DFT results

Hf3TiRh4Ge4 (Pm) by r2SCAN -> ΔHf -0.9 eV per atom
Cu3NbO4 (I-42m) by MACE-MPA-0+D3(BJ) (machine-learned potential) -> ΔHf -1.2 eV per atom
K3TaSeTe3 (Cmc21), Cm order with 39% unlike pairs by r2SCAN -> ΔHf -1.1 eV per atom
Sr3PbH2 (Cmcm) by SevenNet-l3i5 (machine-learned potential) (remark: doubtful: it relaxed to a cell whose proportions differ from the given one's by over 8%) -> ΔHf -0.6 eV per atom
AlVCl4I2 (C2/m) by r2SCAN+rVV10 -> ΔHf -1.5 eV per atom
Sc6TeSSe (Cm) by PET-OMat-S (machine-learned potential) -> ΔHf -1.0 eV per atom
Nb4Ru4CN3 (P-1) by r2SCAN+rVV10 -> ΔHf -0.7 eV per atom
Co2PtTiSi2 (P-4m2) by rSCAN -> ΔHf -0.2 eV per atom
Ti2VMoSe8 (Cm) by rVV10 -> ΔHf -0.7 eV per atom
LaYAl2O6 (R32) by r2SCAN -> ΔHf -3.7 eV per atom
Ti2InGe (P4/mmm) by RPA@r2SCAN -> ΔHf -0.3 eV per atom
HfZrSi2O8 (Pm) by PBEsol -> ΔHf -3.1 eV per atom
NdCuSi (P4/nmm) by PET-OMat-S (machine-learned potential) -> ΔHf -0.6 eV per atom
WTaRe2Te8 (Imm2) by r2SCAN+rVV10 -> ΔHf 0.0 eV per atom
RbNbO3 (R3m) by mBEEF -> ΔHf -2.7 eV per atom
CaPbF6 (R-3) by PET-MAD-S 1.6+D3(BJ) (machine-learned potential) -> ΔHf -2.9 eV per atom